DFT results

formula; space group; theory; remark; formation energy per atom [eV per atom]
triclinic Mg2Zn3CdS2Se4; P1, triclinic; r²SCAN; -; -1.08
cubic RhZnCu4; F-43m, cubic; PET-MAD-S 1.6 (machine-learned potential); -; 0.01
rhombohedral Pd2Ni3Sn2; R-3m, rhombohedral; r2SCAN+rVV10; -; -0.22
orthorhombic Cu3Al5; Amm2, orthorhombic; HSE; -; -0.09
TaV2Ga; P4/mmm; PET-OMAD-S (machine-learned potential); -; -0.15
Mg3BN3; P4/mmm; PET-OMAD-S (machine-learned potential); -; -0.91
trigonal In2AgSn2; P3m1, trigonal; BLYP; -; 0.07
orthorhombic CaZnAl; Imma, orthorhombic; SCAN+rVV10; -; -0.34
hexagonal ordered CsAgSe0.5Te0.5; P-6m2, hexagonal; SCAN+rVV10; -; -0.76
trigonal NbMoSSe3; P3m1, trigonal; r2SCAN+D3(BJ); -; -0.94
hexagonal YNi6P4; P-6m2, hexagonal; r²SCAN; -; -0.72
trigonal ordered Mg0.25Zn0.75Se0.5Te0.5; P3m1, trigonal; r²SCAN; -; -0.77
tetragonal Ag2AuTlTiTe4; P-42m, tetragonal; optB88-vdW; -; -0.29
BaSrAl4; F-43m; GGA-PBEsol; -; -0.26
tetragonal LaScP2; P4/mmm, tetragonal; mBEEF; -; -1.53
SiGa; Amm2; r2SCAN-L; doubtful: it includes the strain energy of another functional's geometry; 0.33
CdTl4Sb4Te; R3m; PET-MAD-S 1.6 (machine-learned potential); -; -0.04
orthorhombic Be2HgSSe2; Cmc21, orthorhombic; PET-MAD-S 1.6 (machine-learned potential); -; -0.75
BeSiAs2; Pna21; PBEsol+D3(BJ); doubtful: it includes the strain energy of another functional's geometry; -0.16
hexagonal Ti3C2V; P63/mmc, hexagonal; SevenNet-0 (machine-learned potential); -; -0.57
hexagonal AlRh6Si4; P-6m2, hexagonal; HSE; -; -0.96
tetragonal ZrNi2Cu; I-4m2, tetragonal; r²SCAN; -; -0.30
Al7N2P4As; R3m; r²SCAN; -; -0.67
trigonal ordered Cd0.5Hg0.5S0.25Se0.75; P3m1, trigonal; LDA+SOC; -; -0.39
orthorhombic PtCu2Al; Pmm2, orthorhombic; r²SCAN; -; -0.46
rhombohedral TlPbTeI; R3m, rhombohedral; r²SCAN; -; -0.65
monoclinic Ti2Au3; C2/m, monoclinic; MACE-MPA-0 (machine-learned potential); -; -0.32
triclinic CaAuF5; P-1, triclinic; r²SCAN; -; -2.47
trigonal YSc5N6; P-3m1, trigonal; DFT-LDA; -; -2.25
tetragonal Ba3GaO4F; I4/mcm, tetragonal; GGA-PBEsol; -; -2.77
orthorhombic Rb4HI2Cl; Cmmm, orthorhombic; r²SCAN; -; -1.47
trigonal Sr3Mg2Cu2As4; P-3m1, trigonal; GGA-PBEsol; -; -0.87